First-principles data

With WC, we obtain for BaAgZn$_{2}$ (space group No. 166) a density of states within about 0.4 eV of the Fermi level of 0.635 states/eV per atom.

With DFT (r2SCAN), we obtain for Sb substituting for Se (next to 3 Mo) in NbMo3S4Se4 (space group Pmm2) (1 in 8) a density of states within about 0.4 eV of the Fermi level of 0.469 states/eV per atom.

With DFT-LDA, we obtain for a substitutional silicon impurity at the germanium site (Si$_{Ge}$) (site 2 of 4) in Y$_{3}$Mn$_{2}$Ge$_{7}$ (space group No. 65) (doped with 14.3% silicon) a density of states within about 0.4 eV of the Fermi level of 0.587 states/eV per atom.

With v2-sregTM, we obtain for a neutral C interstitial in BaZnBiSb (space group C2/m) (32-atom cell) a density of states within about 0.4 eV of the Fermi level of 0.233 states/eV per atom.

With r2SCAN-L, we obtain for tetragonal Cu$_{3}$AsS$_{4}$ a density of states within about 0.4 eV of the Fermi level of 0.228 states/eV per atom.

With hybrid DFT (HSE06), we obtain for a neutral vacancy on the tin sublattice (V$_{Sn}$) in CuSnSb$_{2}$ (space group No. 122) (supercell of 32 atoms) a density of states within about 0.4 eV of the Fermi level of 0.420 states/eV per atom.

Calculations on Ti$_{7}$WCu$_{8}$ (space group No. 38) with OFR2 yield a density of states within about 0.4 eV of the Fermi level of 0.630 states/eV per atom.

Calculations on a neutral indium antisite on the antimony site (In$_{Sb}$) (4-fold site) in Au$_{5}$Ag$_{2}$In$_{6}$Sb$_{2}$ (space group No. 1) (supercell of 30 atoms) with hybrid DFT (HSE06) yield a density of states within about 0.4 eV of the Fermi level of 0.282 states/eV per atom.

With DFT (PBEsol), we obtain for the neutral hydrogen interstitial (H$_{i}$) in FeNi$_{6}$Zn (space group No. 123) (supercell of 32 atoms) a density of states within about 0.4 eV of the Fermi level of 0.865 states/eV per atom, a spin polarisation near the Fermi level of -35.59 %, a net spin moment of the cell of 21.52 μB and a largest spin moment on one atom of 2.756 μB.

Calculations on a neutral vacancy on the tantalum sublattice (V$_{Ta}$) in TaW$_{4}$ (space group No. 87) (supercell of 25 atoms) with hybrid DFT (HSE06) yield a density of states within about 0.4 eV of the Fermi level of 0.434 states/eV per atom.

Calculations on Fe substituting for Ir in IrGaAl4 (space group Fddd) (1 in 4) with DFT (r2SCAN) yield a density of states within about 0.4 eV of the Fermi level of 0.377 states/eV per atom.

With optB88-vdW, we obtain for a substitutional gold impurity at the aluminum site (Au$_{Al}$) in AlB$_{2}$ (aluminum diboride) (space group No. 191) (substituted fraction x = 1/24) a density of states within about 0.4 eV of the Fermi level of 0.134 states/eV per atom.

With hybrid DFT (HSE06), we obtain for a neutral C interstitial in Mg3ZrPt2 (space group Pmc21) (24-atom cell) a density of states within about 0.4 eV of the Fermi level of 0.337 states/eV per atom.

Calculations on Sb substituting for Se in 2H-TaSe2 (space group P63/mmc) (6.25% Sb) with HSE06+D3(BJ) (remark: doubtful: the cell isn't fully relaxed) yield a density of states within about 0.4 eV of the Fermi level of 0.473 states/eV per atom.

Calculations on a substitutional iron impurity at the manganese site (Fe$_{Mn}$) in Mn$_{2}$ZnGa (space group No. 225) (substituted fraction x = 1/16) with DFT (PBEsol) yield a density of states within about 0.4 eV of the Fermi level of 0.731 states/eV per atom, a spin polarisation near the Fermi level of -49.88 %, a net spin moment of the cell of 35.88 μB and a largest spin moment on one atom of 2.416 μB.

With DFT (r2SCAN), we obtain for a substitutional indium impurity at the gallium site (In$_{Ga}$) in RuGa (space group No. 123) (25% In doping, -1.5% biaxial strain in the (001) plane) a density of states within about 0.4 eV of the Fermi level of 0.844 states/eV per atom.

Calculations on a substitutional cobalt impurity at the copper site (Co$_{Cu}$) in CsCu$_{4}$S$_{3}$ (space group No. 123) (substituted fraction x = 1/16) with HSEsol yield a density of states within about 0.4 eV of the Fermi level of 0.288 states/eV per atom, a spin polarisation near the Fermi level of 23.61 %, a net spin moment of the cell of 0.992 μB and a largest spin moment on one atom of 2.408 μB.

With BEEF-vdW, we obtain for Pd$_{6}$Au$_{5}$Al (space group No. 71) a density of states within about 0.4 eV of the Fermi level of 0.375 states/eV per atom.

Calculations on a neutral vacancy on the titanium sublattice (V$_{Ti}$) in LaTiAlGe$_{2}$ (space group No. 119) (supercell of 25 atoms) with HSEsol yield a density of states within about 0.4 eV of the Fermi level of 0.469 states/eV per atom.

Calculations on a neutral germanium antisite on the tin site (Ge$_{Sn}$) in BaSn$_{2}$Ge$_{2}$ (space group No. 139) (supercell of 25 atoms) with hybrid DFT (HSE06) yield a density of states within about 0.4 eV of the Fermi level of 0.332 states/eV per atom.

Calculations on a substitutional lithium impurity at the nickel site (Li$_{Ni}$) (site 3 of 4) in Ti$_{2}$Co$_{3}$Ni$_{4}$Al$_{5}$ (space group No. 99) (doped with 25% lithium) with PBEsol+SOC yield a density of states within about 0.4 eV of the Fermi level of 0.691 states/eV per atom, a net spin moment of the cell of 0.364 μB, a largest spin moment on one atom of 0.242 μB and a largest orbital moment on one atom, in size of 0.004 μB.

With DFT (r2SCAN), we obtain for a neutral Fe-on-Sb antisite in EuFe4Sb12 (space group Im-3) (34-atom cell) (remark: not the ground state; doubtful) a density of states within about 0.4 eV of the Fermi level of 0.654 states/eV per atom, a spin polarisation near the Fermi level of 6.50 %, a net spin moment of the cell of 22.96 μB and a largest spin moment on one atom of 6.887 μB.

Calculations on a neutral ruthenium antisite on the scandium site (Ru$_{Sc}$) in Sc$_{3}$Ru$_{2}$In$_{3}$ (space group No. 157) (supercell of 24 atoms) with hybrid DFT (HSE06) yield a density of states within about 0.4 eV of the Fermi level of 0.535 states/eV per atom.

Calculations on UB$_{2}$C (space group No. 166) with BEEF-vdW yield a density of states within about 0.4 eV of the Fermi level of 0.828 states/eV per atom, a spin polarisation near the Fermi level of 43.40 % and a largest spin moment on one atom of 1.916 μB.